First-principles data

compound; space group; system; method; result
Ni5Cu3In4; P3m1; Sn substituting for In (next to 3 Cu, 3 In and 8 Ni), 1 in 12; r2SCAN meta-GGA; "a 4.258 angstrom; unit-cell edge length c 10.61 angstrom; ⟨d⟩ from the doped site to its 14 NNs 2.809 angstrom; ΔV/V (per-atom volumes) 0.093 %"
HgNaRb₂F₆; Fm3̄m, cubic; Ag substitutional on Hg (Ag_Hg), substitution level 1/4; r2SCAN meta-GGA; "a 8.753 angstrom; ⟨d⟩ from the doped site to its 6 NNs 2.019 angstrom; ΔV/V (per-atom volumes) -0.754 %"
Al₈P₅As₃; Pm, monoclinic; -; HSE06 hybrid DFT; "a 7.856 angstrom; unit-cell parameter b 3.927 angstrom; unit-cell edge length c 11.77 angstrom; D_calc 2.890 g/cc; average nearest-neighbor distance ⟨dNN⟩ 2.386 angstrom; lattice angle β of the conventional cell 109.5 °"
MnSc₃Mg₂S₈; R3̄m, rhombohedral; Na substitutional on Mg (Na_Mg), substitution level 1/4; r2SCAN meta-GGA; "a 7.522 angstrom; unit-cell edge length c 18.26 angstrom; ⟨d⟩ from the doped site to its 4 NNs 2.576 angstrom; ΔV/V (per-atom volumes) 0.932 %"
Pt2Sn; I4/mmm; Cu substituting for Pt, 1 in 16; r2SCAN meta-GGA; "a 3.940 angstrom; unit-cell edge length c 7.416 angstrom; ⟨d⟩ from the doped site to its 8 NNs 2.713 angstrom; ΔV/V (per-atom volumes) -0.447 %"
Al₅P₃AsSb; R3m, rhombohedral; -; HSE06 hybrid DFT; "a 3.993 angstrom; unit-cell edge length c 49.08 angstrom; D_calc 3.120 g/cc; average nearest-neighbor distance ⟨dNN⟩ 2.411 angstrom; minimum distance between any two atoms 2.367 angstrom"
AlScLu₂O₆; R3, rhombohedral; -; HSE06 hybrid DFT; "a 5.320 angstrom; unit-cell edge length c 15.58 angstrom"
tritin tetroxide; P2₁/c, monoclinic; Se substitutional on Sn (Se_Sn) (6-fold site), substitution level 1/12; r2SCAN+rVV10; "a 8.132 angstrom; unit-cell parameter b 4.837 angstrom; unit-cell edge length c 5.740 angstrom; ⟨d⟩ from the doped site to its 6 NNs 2.054 angstrom; ΔV/V (per-atom volumes) -0.480 %"
GaZnMn₂; P4/mmm, tetragonal; Al substitutional on Ga (Al_Ga), substitution level 1/8; r2SCAN meta-GGA; "a 3.855 angstrom; unit-cell edge length c 3.680 angstrom; ⟨d⟩ from the doped site to its 12 NNs 2.681 angstrom; ΔV/V (per-atom volumes) -0.031 %"
MnBaS₂O₈; R3̄, rhombohedral; -; r2SCAN meta-GGA; "a 4.953 angstrom; unit-cell edge length c 22.20 angstrom"
CdSiN₂; Pna2₁, orthorhombic; C substitutional on N (C_N) (site 2 of 2), substitution level 1/16; r2SCAN meta-GGA; "a 5.433 angstrom; unit-cell parameter b 6.728 angstrom; unit-cell edge length c 5.237 angstrom; ⟨d⟩ from the doped site to its 2 NNs 1.840 angstrom; ΔV/V (per-atom volumes) 0.961 %"
Sc₆Sb₂As₃Te; C2/m, monoclinic; -; r2SCAN meta-GGA; "a 17.55 angstrom; unit-cell parameter b 3.992 angstrom; unit-cell edge length c 8.070 angstrom"